- B20 cobalt monosilicide, O interstitial: r²SCAN O binding energy (one added atom) -0.98 eV, relaxation volume of one O interstitial 12.7 Å³, ΔM_tot of the cell on adding one O atom 1.36 μB
- ZrPd₆Au in P4/mmm: GGA-PBEsol V/N 15.4 A^3/atom
- (110) pyrochlore Lu₂Mn₂O₇ surface: r²SCAN (remark: may be polar) E_surf 1.68 J m⁻²
- ThHf₂N₄ in Cmcm: r2SCANh V/N 13.2 A^3/atom
- (001) elemental thallium surface in Fm-3m: r²SCAN E_surf 0.37 J m⁻²; vs observed: Tl (phase not stated): mean surface energy = 0.562 J/m² (525 to 559 K)
- rocksaline MgWN₂: r²SCAN K0 279 GPa
- SnGeTe₂ in Pm, substitutional Sb on the Te site: the study of a defect (r2SCAN+rVV10, against HSE06's band edges) defect formation energy (DFE) with EF at the center of the band gap, under defect-favoring growth conditions 0.32 eV, defect formation energy E_f (most stable site, EF at mid-gap, growth conditions favoring the defect) 0.32 eV
- (111) RhPd₃Si₈ surface in Pm-3m: r²SCAN E_surf 0.86 J m⁻²
- tetragonal zirconium(IV) oxide: r2SCAN+rVV10 K0 196 GPa; vs observed: ZrO2 (phase not stated): bulk modulus = 212 GPa
- Ir₃Te₈ in R-3: r²SCAN mass per unit volume 9.66 g/cc, E_compound − E_competing phases 26 meV/atom, cohesive energy 3.88 eV per atom, density of states at the Fermi level 0.30 per eV per atom
- sulvanite-type copper vanadium selenide: HSE total magnetic moment per atom 0.00 μ_B/atom
- Sc₂GaS in P6₃/mmc: r2SCAN+rVV10 V/N 19.2 A^3/atom
- La₆Rh₃Pd in P2₁/m, face: (0 0 1): r2SCAN+rVV10, with faces that a learned potential relaxed and DFT didn't E_f (5 nm NP, from slabs relaxed by MLIP, not DFT) -0.428 eV per atom
- Sc₂SnN in P6₃/mmc: r²SCAN mass per unit volume 5.46 g/cc, E_compound − E_competing phases 30 meV/atom, cohesive energy 5.43 eV per atom, density of states at the Fermi level 0.29 per eV per atom
- Sc₂Hf₃N₄ in C2/m, neutral N vacancy, in the nitrogen-rich limit: r²SCAN E_f 4.27 eV
- Mg₄CdTe₅ in P3m1, P interstitial: r2SCAN+rVV10 P binding energy (one added atom) -2.44 eV, relaxation volume of one P interstitial 16.9 Å³, ΔM_tot of the cell on adding one P atom 1 μB